First-principles data

- Pt(111), with a quarter layer of O in fcc hollows (2×2), reaction Ru(dmbd)(CO)3 → C9H9O3Ru* + H* (dissociative adsorption; dmbd = 2,3-dimethylbutadiene), 1.07 nm² cell: r2SCAN+rVV10 (remark: its electronic state is in doubt) Bader charge of the reacting Pt atom at the transition state -0.06 e, Bader charge of the reacting C atom at the transition state -0.07 e, Bader charge of the reacting H atom at the transition state 0.03 e